r2SCAN predicts that Ni2Rh2AsP (#99) has an imaginary part of the interband dielectric function at 3 eV of 20 and an imaginary part of the interband dielectric function at 5 eV of 8.1.

r2SCAN predicts that ScHfInGa (#99) has a density of states at the Fermi energy including spin-orbit interaction of 0.68 per eV per atom.